DFT results

The adsorbed product of the step N-H* + AlCl3 → N-AlCl2* + HCl on TiN(111), with a full layer of NH in the places of the next N (coverage 1.08 per nm²) was studied in r2SCAN on r2SCAN+rVV10 geometries (remark: an idealized termination; the product may have lower forms), where its work function of the adsorbate-covered surface equals 4.44 eV.
Within r2SCAN, a Zn atom (bonded to 5 O; 3.65 Å from the defect) at an O vacancy with one H 2.8 Å away (charge -1; as H on metal; the missing O was bonded to 2 In, 1 Ga and 1 Zn; the metals nearest to the vacant site are In at 1.5 Å, In at 2.1 Å, Zn at 2.2 Å, Ga at 2.2 Å and Ga at 3.4 Å) in amorphous In-Ga-Zn oxide (In:Ga:Zn = 3:1:2) (remark: not checked against measurements; a learned potential made the glass; metals trap two of the electrons, and in HSE06 such forms are almost never as stable as charge +1; without the cell's charged background, about 0.2 eV higher per unit of positive charge; with the core hole its sign may differ) is found to have an initial-state Zn 1s core-level binding energy shift relative to the Zn average in the defect-free film of -0.25 eV and an initial-state Zn 1s core-level binding energy shift relative to the same atom in the defect-free structure of 0.08 eV.
Within LAK on r2SCAN geometries, an O atom (neighbours In at 2.04 Å (which has 4 O), In at 2.10 Å (5 O), In at 2.10 Å (6 O); 2.86 Å from the defect) at an O vacancy holding one H (charge +1; as H on metal; the missing O was bonded to 4 In; nearest metals In at 2.0 Å, In at 2.3 Å, In at 2.4 Å, In at 2.8 Å and In at 4.0 Å) in non-crystalline In2O3 (remark: such values missed their lab check; a learned potential made the glass; the sign means little, as η is near 1) is found to have a C_Q(¹⁷O) of -4.34 MHz and an EFG asymmetry parameter η of 0.87.
Within r2SCAN+rVV10, ZrCp(NMe2)3 adsorbed on Si0.5Ge0.5(100), with OH on each dimer's Si and H on its Ge, on alternate sides of the row (coverage 0.82 per nm², intact) (remark: one random arrangement of the alloy; at best metastable, as a reacted form is lower in r2SCAN+rVV10) is found to have a net QTAIM charge of the adsorbate of -0.03 e and a vacuum level shift upon adsorption of -0.63 eV.
wurtzite-type GaN with strontium substituted on 8.33% and hafnium on 8.33% of the cation sites (σ = 0, single SQS configuration, Ga40Sr4Hf4N48) was studied in LDA (remark: not checked against measurements), where its lattice parameter a equals 3.250 Å and its lattice constant c equals 5.214 Å.
Within r2SCAN on HSE06 geometries, Mg on Hf's site next to interstitial H in HfZrO4 (Pc) (polar orthorhombic phase, Hf and Zr in alternate (001) planes, charge 0, spin 1/2, about C1 symmetry, nucleus: O with 2 Zr at 2.05 to 2.14 Å and 1 Hf at 2.15 Å, 2.78 Å from the atom with the most spin) (remark: this charge is never the stable one) is found to have a CQ(¹⁷O) of 2.07 MHz and a N↑ − N↓ in the atom's Voronoi cell of 0.025 electrons.
The etch step (*Si)SiF3 → *SiF + SiF2(g) (SiF2 leaving; once the site has reacted with 2 HF) on (110) surface of silicon with every outermost atom terminated by a single hydrogen atom (computational cell spanning 1.25 nm² in the surface plane) was studied in r2SCAN+rVV10 (remark: this method missed its lab check on barriers; a lower path may exist; may include the relief of strain in an etched pit), where its reverse activation energy relative to the adsorbed products equals 1.07 eV.
Cr at the coincidence interface of Cu(111) with Ti-terminated TiN(111) (one solute atom per 0.66 nm², matched at 4:3 surface cells, rotated by 30°, TiN strained by -2.4% and -2.4%) was studied in PBEsol (remark: not checked against measurements; an idealized interface, with no sites tried inside the TiN), where its segregation energy at the preferred site with respect to the substitutional position in bulk Cu (negative = exothermic) equals -0.18 eV.
a proton bound to O at the 180° domain wall on (110) in tetragonal PbTiO3 (coherently strained on SrTiO3, defect in the +1 charge state at (0.5, 0.5, 0) of the non-polar reference cell, areal defect density on the wall 1/91 Å⁻²) was studied in HSE06 on r2SCAN+rVV10 geometries (remark: not checked against measurements; may not be converged with the cell's length), where its domain-wall propagation barrier in the absence of the defect, at equal wall area equals 0.432 eV.
A Zn atom (bonded to 4 O; 3.11 Å from the defect) at an O vacancy holding one H (charge +1; as H on metal; the missing O was bonded to 2 In and 1 Ga; nearest metals Ga at 1.8 Å, In at 2.5 Å, In at 2.5 Å, Zn at 3.2 Å and In at 3.6 Å) in a-InGaZnO (In:Ga:Zn = 5:1:6) was studied in r2SCAN (remark: such values missed their lab check; a learned potential made the glass), where its C_Q(⁶⁷Zn) equals 26.5 MHz and its EFG asymmetry parameter η equals 0.31.
Within transition-state theory on rev-vdW-DF2//r2SCAN+rVV10, the ligand transfer O* + COCl2 → O-COCl* + Cl*, which hands Cl to a top Ti atom (originally bonded to 5 O) on bare r-TiO2(110) (r = rutile) (simulation cell with a 1.15 nm² cross-section parallel to the surface) (remark: not checked against measurements; sensitive to the slab's thickness) is found to have a log10 r (r in s⁻¹ per free site) from the gas phase at 1 Torr, 150 °C of 1.0, a log10 r (r in s⁻¹ per free site) from the gas phase at 1 Torr, 250 °C of 0.8, a log10 r (r in s⁻¹ per free site) from the gas phase at 1 Torr, 350 °C of 0.8, a log10 of the rate coefficient in s⁻¹ for crossing the activation barrier from the adsorbed state, 150 °C of 5.0, a log10 of the rate coefficient in s⁻¹ for crossing the activation barrier from the adsorbed state, 250 °C of 6.3 and a log10 of the rate coefficient in s⁻¹ for crossing the activation barrier from the adsorbed state, 350 °C of 7.2.
Within HSE06 ΔSCF on r2SCAN+rVV10 geometries, an N atom (in N2, which has no bond to the surface; bonded to N; one of 2 alike) of reacted N2O (split into N2 (with no bond to the surface) and O (on P)) on bare InP(110) (coverage 0.68 per nm²) (remark: not checked against measurements; other products may be lower; less sure, as electrons probably drifted into a level that the hole pulls down; a charge-transfer final state, so the main line may lie higher) is found to have a ΔBE(N 1s) vs. N bonded to N in N2O(g) of -2.12 eV.
Ir–ring bond cleavage in adsorbed Ir(cyclo[C(CHCH3)CHCHCHCH]) on Ir(211), giving Ir* and cyclo[C(CHCH3)CHCHCHCH]* was studied in harmonic transition-state theory on RPBE//rev-vdW-DF2 (remark: an adsorbate's ring lies on the surface, and has nearly left its metal; the saddle has no imaginary mode on a rigid slab), where its log₁₀ of the forward rate constant kf (s⁻¹) at 200 °C equals 0.1, its log₁₀ of the forward rate constant kf (s⁻¹) at 300 °C equals 2.3 and its log₁₀ of the forward rate constant kf (s⁻¹) at 400 °C equals 3.9.
the reaction Rh(acac)(CO)2* → Rh(CO)2* + acac* on Rh(211) precovered with 7.3 CO per nm² (1.78 nm² cell, acac: acetylacetonate) was studied in optB88-vdW//rev-vdW-DF2 (remark: the same calculation in rev-vdW-DF2 missed its lab check on clean surfaces' barriers; it binds differently on the clean surface), where its change in apparent activation energy relative to the clean surface, both measured from the gas phase equals 1.98 eV.
Within RPBE//r2SCAN+rVV10, the reaction HI(g) → I(surface) + 1/2 H2(g) on I/4H-SiC(11-20) at 3.7 I per nm², starting from the bare surface (simulation cell with a 1.07 nm² cross-section parallel to the surface) (remark: r2SCAN+rVV10 missed its lab check on metals) is found to have a mean energy of reaction for building up this coverage from zero of -0.91 eV.
Scandium replacing magnesium (ScMg) in magnesium monoxide (charge 0, spin 1/2, about D4h symmetry) was studied in DD-PBE0 on HSE06 geometries, where its combined contribution of all magnesium atoms to the net spin magnetisation equals 0.06 electrons, its combined contribution of all oxygen atoms to the net spin magnetisation equals 0.18 electrons and its combined contribution of all scandium atoms to the net spin magnetisation equals 0.76 electrons.